Computed values

When interstitial F in W (space group Im-3m) (most stable site, F next to 4 W) is calculated with r²SCAN, the shortest F-W interatomic distance is 2.02 Å and the distance between the F atom and the closest W site of the perfect lattice is 1.77 Å.